Task: estimate the PBE+D3(BJ) result for a neutral V_Nb center (5-fold site) in ordered NbS1.5Te0.5 (No. 31) (24-atom cell, from the pure elements).
Answer: ΔEf 4.15 eV

Task: estimate the LDA result for a neutral V_Se center in a sheet of platinum diselenide (PtSe2) (36-atom cell, Se-rich) (remark: doubtful: it includes the strain energy of another functional's geometry).
Answer: ΔEf 2.46 eV

Q: What does PBE give for a neutral Sb_i center in ordered In0.4Al0.6Sb (No. 8) (30-atom cell, from the pure elements)?
A: The ΔEf is 2.45 eV.

Q: What does PBE give for a neutral V_K center in potassium chloride (KCl) (No. 71) (under -1% of biaxial strain in the (110) plane, 32-atom cell, Cl-rich)?
A: The ΔEf is 1.09 eV.

Q: What does PET-OMAD-S (machine-learned potential) give for a neutral Cd_Rh center in RhCd2 (No. 123) (under -0.8% of biaxial strain in the (001) plane, 24-atom cell, Cd-rich)?
A: The ΔEf is 0.13 eV.

Task: estimate the PET-OMat-S (machine-learned potential) result for a neutral Sn vacancy in Ag2InSn (P4/mmm) (32-atom cell, from the pure elements).
Answer: ΔEf 0.17 eV

Task: estimate the r2SCAN result for a neutral V_Se center (site 2 of 2) in ordered PbS0.4Se0.6 (No. 12) (30-atom cell, from the pure elements) (remark: doubtful).
Answer: ΔEf 2.34 eV

Task: estimate the PET-OMat-S (machine-learned potential) result for a neutral B_i center in fcc titanium (27-atom cell, from the pure elements).
Answer: ΔEf -0.42 eV

Task: estimate the r2SCAN result for a neutral Ni vacancy in PdNiSi2 (P21/m) (32-atom cell, from the pure elements) (remark: doubtful: it includes the strain energy of another functional's geometry).
Answer: ΔEf 1.93 eV

Q: What does PBE give for a neutral Te vacancy (next to 3 Ge) in a sheet of GeBiSbTe4 (28-atom cell, from the pure elements) (remark: doubtful: it includes the strain energy of another functional's geometry)?
A: The ΔEf is 1.82 eV.

Task: estimate the LDA result for a neutral V_Sb center in ordered AlAs0.5Sb0.5 (No. 115) (32-atom cell, from the pure elements) (remark: doubtful: it includes the strain energy of another functional's geometry).
Answer: ΔEf 3.45 eV

Task: estimate the PET-OMat-S (machine-learned potential) result for a neutral Sb-on-Bi antisite (next to 2 Se and 4 Te) in BiSbSeTe2 (P1) (30-atom cell, from the pure elements).
Answer: ΔEf 0.26 eV

Q: What does PET-OMat-S (machine-learned potential) give for a neutral Ag vacancy in MgAg2 (Cmcm) (36-atom cell, Mg-rich)?
A: The ΔEf is 0.57 eV.

Task: estimate the PBEsol result for a neutral Si_C center (site 1 of 3) in Si5C3Ge2 (No. 8) (30-atom cell, from the pure elements) (remark: doubtful: it includes the strain energy of another functional's geometry).
Answer: ΔEf 1.27 eV

Q: What does PBEsol give for a neutral H_i center in rosiaite-type lead metaantimonate (27-atom cell, from the pure elements) (remark: doubtful: it includes the strain energy of another functional's geometry)?
A: The ΔEf is 0.69 eV.

Task: estimate the PBEsol+D3(BJ) result for a neutral In vacancy in CdInAlO4 (Cm) (under -1.6% of biaxial strain in the (11-20) plane (on the ordered crystal's own axes), 28-atom cell, from the pure elements) (remark: doubtful: it includes the strain energy of another functional's geometry).
Answer: ΔEf 9.17 eV

Q: What does vdW-DF give for a neutral V_Ge center (6-fold site) in SnGeSiN4 (No. 8) (28-atom cell, from the pure elements) (remark: doubtful: it includes the strain energy of another functional's geometry)?
A: The ΔEf is 4.67 eV.

Task: estimate the r2SCAN+rVV10 result for a neutral W_Te center in a sheet of WSeTe (under +1.2% of biaxial strain in its plane, 36-atom cell, from the pure elements) (remark: doubtful: it includes the strain energy of another functional's geometry).
Answer: ΔEf 5.14 eV

Task: estimate the r2SCAN result for a neutral V_Al center (site 1 of 3) in ordered Ga0.5Al1.5O3 (No. 146) (40-atom cell, from the pure elements).
Answer: ΔEf 12.85 eV

Task: estimate the r2SCAN result for a neutral C-on-Ge antisite (site 3 of 7) in Ge7C (P3m1) (32-atom cell, C-rich).
Answer: ΔEf 2.37 eV

Q: What does r2SCAN give for a neutral Li_i center in LiCrSSe (No. 160) (28-atom cell, from the pure elements) (remark: doubtful: it includes the strain energy of another functional's geometry)?
A: The ΔEf is -0.14 eV.

Task: estimate the PET-OMat-S (machine-learned potential) result for a neutral P-on-In antisite in InGaAl2P4 (P3m1) (32-atom cell, from the pure elements).
Answer: ΔEf 1.64 eV

Q: What does r2SCAN give for a neutral V_S center (next to 1 Mg and 3 Zn) in MgCd2ZnS4 (No. 156) (32-atom cell, from the pure elements)?
A: The ΔEf is 4.28 eV.

Q: What does PBE give for a neutral Nb_Al center (next to 8 Al, 1 Nb and 3 Ta) in ordered Ta0.5Nb0.5Al3 (No. 12) (24-atom cell, from the pure elements)?
A: The ΔEf is 1.60 eV.